Calculated properties

V₂Ti₃HfSi₄Ge₂ (space group Pmm2); DFT (PBEsol); density of electronic states g(E) within roughly 0.4 eV on either side of the Fermi level: 0.683 states/eV per atom; highest phonon frequency at q = 0 for the cell used in the calculation: 387.6 cm⁻¹
TaIr (space group Pmma), Nb substituting for Ta (site 2 of 2), 16.7% Nb; mBEEF; density of electronic states g(E) within roughly 0.4 eV on either side of the Fermi level: 0.749 states/eV per atom
Nb₃Ti₂CN₄ (space group P6̄m2); revTPSS; density of electronic states g(E) within roughly 0.4 eV on either side of the Fermi level: 0.495 states/eV per atom
Ga₄PtY (space group P2₁/m), neutral vacant gallium site (6-fold site), 24-atom cell; r2SCAN+SOC; density of electronic states g(E) within roughly 0.4 eV on either side of the Fermi level: 0.290 states/eV per atom
Ni8Sb (space group I4/mmm); hybrid DFT (HSE06); density of electronic states g(E) within roughly 0.4 eV on either side of the Fermi level: 0.378 states/eV per atom; spin polarization near the Fermi level: -29.47 %; maximum atom-resolved spin moment: 0.697 μ_B
NbAu2 (space group P6/mmm), Ti substituting for Au, 1 in 18; DFT (PBEsol); density of electronic states g(E) within roughly 0.4 eV on either side of the Fermi level: 0.573 states/eV per atom; spin polarization near the Fermi level: 2.78 %; maximum atom-resolved spin moment: 0.370 μ_B
SnGeSi₁₄C₄ (space group Pm); DFT (PBEsol); density of electronic states g(E) within roughly 0.4 eV on either side of the Fermi level: 0.101 states/eV per atom; formation energy referenced to the R3m phases of GeSi₇C₂ and SnSi₇C₂: -2.034 meV atom⁻¹
Sc₄CSe₂S (space group Cmmm); BLYP; density of electronic states g(E) within roughly 0.4 eV on either side of the Fermi level: 0.426 states/eV per atom; formation energy referenced to the Cmmm phases of Sc₄CSe₃ and Sc₄CS₃: 55.88 meV atom⁻¹
HfZr2Pd4As4 (space group P1), neutral Zr interstitial, 33-atom cell; v2-sregTM; density of electronic states g(E) within roughly 0.4 eV on either side of the Fermi level: 0.402 states/eV per atom
NbMo3Se7Te (space group P1), Sc substituting for Mo (next to 5 Se and 1 Te), 1 in 6; r2SCAN+D3(BJ); density of electronic states g(E) within roughly 0.4 eV on either side of the Fermi level: 0.557 states/eV per atom
Ag₂Pt₃ (space group P3̄m1); DFT-LDA; density of electronic states g(E) within roughly 0.4 eV on either side of the Fermi level: 0.865 states/eV per atom
Al₂Ta₅TiC₄ (space group P3m1); GAM; density of electronic states g(E) within roughly 0.4 eV on either side of the Fermi level: 0.284 states/eV per atom
SnGaZr₄N₂ (space group P6̄m2), neutral vacant nitrogen site, 32-atom cell; mBEEF; density of electronic states g(E) within roughly 0.4 eV on either side of the Fermi level: 0.483 states/eV per atom
SnCd₄Ge₃As₈ (space group I4̄m2); DFT (r2SCAN); density of electronic states g(E) within roughly 0.4 eV on either side of the Fermi level: 0.174 states/eV per atom; formation energy referenced to the P4̄m2 phases of CdGeAs₂ and CdSnAs₂: 4.834 meV atom⁻¹
Al₄Mo (space group P1); DFT (r2SCAN); density of electronic states g(E) within roughly 0.4 eV on either side of the Fermi level: 0.337 states/eV per atom
Al₄Ni₂PtCo (space group P4mm); AM05; density of electronic states g(E) within roughly 0.4 eV on either side of the Fermi level: 0.461 states/eV per atom; spin polarization near the Fermi level: 3.97 %; maximum atom-resolved spin moment: 0.351 μ_B
ZnPt₄Ca₂Si₃ (space group P4̄m2); optB88-vdW; density of electronic states g(E) within roughly 0.4 eV on either side of the Fermi level: 0.512 states/eV per atom
Fe2PdMn2Co4 (space group C2/m); hybrid DFT (HSE06); density of electronic states g(E) within roughly 0.4 eV on either side of the Fermi level: 0.394 states/eV per atom; spin polarization near the Fermi level: -48.14 %; maximum atom-resolved spin moment: 3.704 μ_B
Nb2MoCN2 (space group P3m1), neutral C vacancy, 24-atom cell; DFT (PBEsol); density of electronic states g(E) within roughly 0.4 eV on either side of the Fermi level: 0.394 states/eV per atom
zeta′-SnAu₅; hybrid DFT (HSE06); density of electronic states g(E) within roughly 0.4 eV on either side of the Fermi level: 0.230 states/eV per atom
VBa₂O₄ (space group P2₁/c), phosphorus replacing oxygen (site 3 of 4), 1 in 16; DFT (PBEsol); density of electronic states g(E) within roughly 0.4 eV on either side of the Fermi level: 0.377 states/eV per atom; spin polarization near the Fermi level: 76.92 %; net μ_spin per cell: 3 μ_B; maximum atom-resolved spin moment: 0.557 μ_B
Al₁₀CuMo (space group P1̄), neutral vacant aluminum site (next to 9 Al and 3 Cu), 36-atom cell; HISS; density of electronic states g(E) within roughly 0.4 eV on either side of the Fermi level: 0.377 states/eV per atom
Zr₃MgN (space group Pmmm), neutral oxygen in an interstitial position, 30-atom cell; DFT-LDA; density of electronic states g(E) within roughly 0.4 eV on either side of the Fermi level: 0.641 states/eV per atom
HfTi4Se8Te2 (space group P-3m1), Al substituting for Ti (site 1 of 2), 1 in 12; DFT-LDA; density of electronic states g(E) within roughly 0.4 eV on either side of the Fermi level: 0.401 states/eV per atom
Zn₉Sc₂Ca (space group C2/m), gold replacing zinc (site 2 of 3), 1 in 27; LDA (VWN); density of electronic states g(E) within roughly 0.4 eV on either side of the Fermi level: 0.624 states/eV per atom
In₂Ti₅Sb (space group I4/mmm), neutral vacant titanium site (next to 4 Sb and 8 Ti), 32-atom cell; r2SCAN+SOC; density of electronic states g(E) within roughly 0.4 eV on either side of the Fermi level: 0.915 states/eV per atom
Ir₃VCa₂ (space group P6₃/mmc), neutral vacant calcium site, 36-atom cell; r2SCAN+SOC; density of electronic states g(E) within roughly 0.4 eV on either side of the Fermi level: 0.760 states/eV per atom
Co₂Fe (space group R3m), neutral vacant cobalt site (6-fold site), 24-atom cell; GAM; density of electronic states g(E) within roughly 0.4 eV on either side of the Fermi level: 0.964 states/eV per atom; spin polarization near the Fermi level: -73.73 %; net μ_spin per cell: 48.91 μ_B; maximum atom-resolved spin moment: 3.013 μ_B
Pt₃HfSe₅Te₃ (space group P3m1), arsenic replacing selenium (site 4 of 5), 1 in 15; HSE06+D3(BJ); density of electronic states g(E) within roughly 0.4 eV on either side of the Fermi level: 0.182 states/eV per atom
BiPd₆La (space group P4/mmm); HLE17; density of electronic states g(E) within roughly 0.4 eV on either side of the Fermi level: 0.411 states/eV per atom
Ta₅HfC₆ (space group C2/m), manganese replacing tantalum (site 3 of 3), 1 in 15; hybrid DFT (HSE06); density of electronic states g(E) within roughly 0.4 eV on either side of the Fermi level: 0.224 states/eV per atom; spin polarization near the Fermi level: 3.49 %; net μ_spin per cell: 4.245 μ_B; maximum atom-resolved spin moment: 4.030 μ_B
Pd2P (space group P31m), neutral H interstitial, 27-atom cell; rMS-RPBEl; density of electronic states g(E) within roughly 0.4 eV on either side of the Fermi level: 0.452 states/eV per atom